Q: What does HSE06 give for Re substituting for Ge (Re_{Ge}) in α-GeTe?
A: The nearest-neighbor Re-Te distance (charge state +2) is 2.74 angstrom, the magnitude of the Re displacement from its lattice site for defect charge +2 is 0.35 angstrom, the nearest-neighbor Re-Te distance (charge state +1) is 2.72 angstrom, the magnitude of the Re displacement from its lattice site for defect charge +1 is 0.30 angstrom, the nearest-neighbor Re-Te distance (charge state 0) is 2.66 angstrom and the magnitude of the Re displacement from its lattice site for defect charge 0 is 0.23 angstrom.